Calculated properties

NbSc (P2$_{1}$/m) by r2SCAN meta-GGA => DOS at the Fermi level 0.58 per eV per atom
CoFe$_{2}$La$_{8}$ (P$\bar{1}$) by r2SCAN meta-GGA => DOS at the Fermi level 0.82 per eV per atom